First-principles data

Mo₂Ti₄ZrHfC₆ [Pm, No. 6] by HSE06 -> volume 12.0 A^3/atom
MgZrPd2 [P63/mmc] by r2SCAN -> N(E) within ~0.2 eV of EF 0.613 states/eV per atom, Hill-averaged shear modulus GH 38.91 GPa, Young's modulus E in the Hill approximation 106.0 GPa, relative energy vs. the Fm3̄m polymorph 43.10 meV per atom, isotropic Poisson ratio (VRH) 0.362, vL (polycrystal) 4.861 km/s
Cu₂Ca₃O₅ [Immm, No. 71], (010) plane strained biaxially by +1% by r2SCAN -> N(E) within ~0.2 eV of EF 0.231 states/eV per atom, strain energy 1.485 meV per atom, average in-plane stress (σxx + σyy)/2 (tensile > 0) 2.249 GPa
PbSnTe2 [P-1], P-1 order by N12 (remark: doubtful: it includes the strain energy of another functional's geometry) -> E − E(Amm2 ordering) 1.094 meV per atom
Al₃YB₄O₁₂ [R32, No. 155], pressurized to 16 GPa by HSE06 -> unit-cell edge length a 9.131 Å, unit-cell parameter c 6.945 Å, density 4.024 g/cm^3, mean nearest-neighbor separation 1.469 Å [measured: Al3YB4O12 (R32) at ambient pressure: a = 9.295 Å, density = 3.7 g/cm³]
Mo₂ReTe₆ [C2/m, No. 12] by rVV10 -> E_f 0.03 eV/atom
Zn₅Mg₃S₆Se₂ [P3m1, No. 156] by PBEsol -> volume 21.2 A^3/atom
Al₅Ni₄Ti [P4/mmm, No. 123], +2% biaxial strain parallel to (001), zero out-of-plane strain by optB88-vdW -> theoretical energy gap 0.00 eV
In₃ScC₃ [P6₃/mmc, No. 194] by r²SCAN+rVV10 -> volume 15.3 A^3/atom
Pd₇Rh [Fm3̄m, No. 225] by PBEsol -> unit-cell edge length a 7.722 Å, density 12.23 g/cm^3, mean nearest-neighbor separation 2.730 Å
Al₃In₄N₇ [R3m, No. 160] by CAM-B3LYP+SOC -> theoretical Eg^dir 5.436 eV
Pt₂Co₃Mo₃ [Pmm2, No. 25] by r2SCAN -> volume 14.0 A^3/atom